{"formula": "BaPdAuAl2", "sg": "#129", "xc": "r2SCAN meta-GGA", "Re εr at 633 nm wavelength": -11, "optical dielectric constant (imaginary part, 633 nm)": 14}
{"formula": "Sc4ZnGa3", "sg": "#166", "xc": "r2SCAN meta-GGA", "Re εr at 633 nm wavelength": 1.3, "optical dielectric constant (imaginary part, 633 nm)": 27}
{"formula": "Y2Cu2In3", "sg": "#12", "xc": "r2SCAN meta-GGA", "Re εr at 633 nm wavelength": -6.3, "optical dielectric constant (imaginary part, 633 nm)": 19}
{"formula": "CaRh6SbAs3", "sg": "#187", "xc": "r2SCAN meta-GGA", "Re εr at 633 nm wavelength": 5.9, "optical dielectric constant (imaginary part, 633 nm)": 20}
{"formula": "Sc2MgZn", "sg": "#123", "xc": "r2SCAN meta-GGA", "Re εr at 633 nm wavelength": -5.9, "optical dielectric constant (imaginary part, 633 nm)": 15}
{"formula": "CaNiGe", "sg": "P4/nmm", "xc": "r2SCAN meta-GGA", "Re εr at 633 nm wavelength": 0.48, "optical dielectric constant (imaginary part, 633 nm)": 13}
{"formula": "La2Pd2Si", "sg": "#15", "xc": "r2SCAN meta-GGA", "Re εr at 633 nm wavelength": 1.1, "optical dielectric constant (imaginary part, 633 nm)": 21}
{"formula": "Zr2TiRu3", "sg": "P4/mmm", "xc": "r2SCAN meta-GGA", "Re εr at 633 nm wavelength": 13, "optical dielectric constant (imaginary part, 633 nm)": 29}
{"formula": "CaPd3B", "sg": "P21/m", "xc": "r2SCAN meta-GGA", "Re εr at 633 nm wavelength": 2.6, "optical dielectric constant (imaginary part, 633 nm)": 16}
{"formula": "Hf2CoRh", "sg": "#123", "xc": "r2SCAN meta-GGA", "Re εr at 633 nm wavelength": 3.3, "optical dielectric constant (imaginary part, 633 nm)": 14}
{"formula": "PtAuInTe3", "sg": "Cmcm", "xc": "r2SCAN+rVV10", "Re εr at 633 nm wavelength": -7.9, "optical dielectric constant (imaginary part, 633 nm)": 22}
{"formula": "Y2IrAgGa4", "sg": "#38", "xc": "r2SCAN meta-GGA", "Re εr at 633 nm wavelength": 2.1, "optical dielectric constant (imaginary part, 633 nm)": 19}